First-principles data

At the PBEsol level, C15 YIr2 in Fd-3m shows a product of λ and the phonons' mean square energy of 57 meV² and a logarithmic mean energy of the phonons that couple of 11.7 meV.
At the PBEsol level, KRh6Sb4 in P-6m2 shows a product of λ and the phonons' mean square energy of 101 meV² and a logarithmic mean energy of the phonons that couple of 14.6 meV.
At the PBEsol level, CaRhH2 in P4/mmm, no. 123 shows a product of λ and the phonons' mean square energy of 1062 meV² and a logarithmic mean energy of the phonons that couple of 35.4 meV.
According to PBEsol, L12 Cu3Au in Pm-3m has a product of λ and the phonons' mean square energy of 38 meV² and a logarithmic mean energy of the phonons that couple of 14.0 meV.
At the PBEsol level, CuPt-type PdAg shows a product of λ and the phonons' mean square energy of 36 meV² and a logarithmic mean energy of the phonons that couple of 15.1 meV.
At the PBEsol level, WC-type NbN in P-6m2, no. 187 shows a product of λ and the phonons' mean square energy of 269 meV² and a logarithmic mean energy of the phonons that couple of 37.3 meV.
At the PBEsol level, LiMg6Ga in Amm2 shows a product of λ and the phonons' mean square energy of 142 meV² and a logarithmic mean energy of the phonons that couple of 15.1 meV.
According to PBEsol, AcH2 in Fm-3m has a product of λ and the phonons' mean square energy of 544 meV² and a logarithmic mean energy of the phonons that couple of 17.0 meV.
According to PBEsol, HfTc2Sb in Fm-3m, no. 225 has a product of λ and the phonons' mean square energy of 68 meV² and a logarithmic mean energy of the phonons that couple of 17.8 meV.
According to PBEsol, Ca3Zn in Cmcm has a product of λ and the phonons' mean square energy of 41 meV² and a logarithmic mean energy of the phonons that couple of 9.1 meV.
According to PBEsol, Sc2OsIr in Fm-3m, no. 225 has a product of λ and the phonons' mean square energy of 97 meV² and a logarithmic mean energy of the phonons that couple of 18.8 meV.
According to PBEsol, LaMg3 in Fm-3m, no. 225 has a product of λ and the phonons' mean square energy of 87 meV² and a logarithmic mean energy of the phonons that couple of 13.2 meV.
At the PBEsol level, SrCuAl2Si in I4mm, no. 107 shows a product of λ and the phonons' mean square energy of 154 meV² and a logarithmic mean energy of the phonons that couple of 22.4 meV.
According to PBEsol, Sc2Rh6C in Fm-3m, no. 225 has a product of λ and the phonons' mean square energy of 159 meV² and a logarithmic mean energy of the phonons that couple of 21.4 meV.